Calculated properties

formula  space group  case  theory  result
CdGa2HfO6  P-3m1  (10-10) slab, t_film = 11.9 Å  DFT (LDA)  ionization potential 5.94 eV
tetragonal SrZrO3  I4/mcm  -  r²SCAN0  calculated band gap 6.34 eV